With r2SCAN+rVV10 with HSE06 band edges, we obtain for Fd-3m YNi2(100) on F-43m ZnS(100) (remark: this method failed a lab check: a barrier's change between two metals on one substrate) an electron barrier of 1.24 eV and a hole barrier of 2.16 eV. With r2SCAN+rVV10, we obtain for hexagonal BaAgSb(0001) deposited on cubic Si(111), fit 2 a shortest distance across of 3.24 Å. With r2SCAN+rVV10 with HSE06 band edges, we obtain for I-42d AgInTe2(110) on P21/m ZrSe3(001) a valence offset (film less substrate) of 0.429 eV and a conduction offset (film less substrate) of 0.279 eV. With HSE06 with spin-orbit coupling, we obtain for CuIn3Sb2Te2 [No. 115] a band gap with spin-orbit coupling in HSE06 of 0.24 eV, a split-off energy of the valence edge in HSE06 of 0.723 eV, a spin splitting at the valence edge in HSE06 of 1 meV, a linear coefficient of the valence edge's spin splitting in HSE06 of 0.49 eV Å, a share of Rashba's pattern in the valence edge's spins in HSE06 of 0.00 % and a spin splitting at the conduction edge in HSE06 of 0.000 meV. Calculations on perovskite LaLuO3(100)/rhombohedral NaErS2(10-14) with r2SCAN+rVV10 with HSE06 band edges (remark: 4f levels left out) yield a valence offset (film less substrate) of -1.37 eV and a conduction offset (film less substrate) of 2.04 eV. With r2SCAN+rVV10, we obtain for the Ag(001)–Li3PO4(110) interface a spacing of 2.43 Å. Calculations on the Cd(10-10)/ML GaSe junction with r2SCAN+rVV10 yield a change of vacuum level on adding the sheet of -0.0940 eV. Calculations on P4mm PbTiO3(100) on P63mc MgTe(11-20) with r2SCAN+rVV10 yield a work of separation of 0.818 J/m², a shortest distance across of 2.06 Å and an interface dipole of -1.73 eV. With r2SCAN+rVV10 with HSE06 band edges, we obtain for a film of fcc Al(110) on cubic Gd2O3(110) (remark: this method failed a lab check: a barrier's change between two metals on one substrate; 4f levels left out) an electron barrier of 0.692 eV and a hole barrier of 4.70 eV. Calculations on a film of monoclinic NbTe2(10-1) on cubic CdSe(110) with r2SCAN+rVV10 with HSE06 band edges (remark: this method failed a lab check: a barrier's change between two metals on one substrate) yield an electron barrier of 0.240 eV and a hole barrier of 1.15 eV. Calculations on a Ge0.1875Si0.8125/Ge0.375Si0.625 heterostructure grown on Ge(001) with HSE06 with spin–orbit coupling yield an electron barrier from the first layer into the second of 0.171 eV, a hole barrier from the first layer into the second of -0.0821 eV, a calculated first layer's gap of 0.513 eV and a calculated second layer's gap of 0.602 eV. Calculations on a Cd0.9375Hg0.0625Se/ZnTe heterostructure grown on GaSb(001) with HSE06 with spin–orbit coupling yield an electron barrier from the first layer into the second of 1.42 eV, a hole barrier from the first layer into the second of -0.721 eV, a calculated first layer's gap of 1.26 eV and a calculated second layer's gap of 1.96 eV.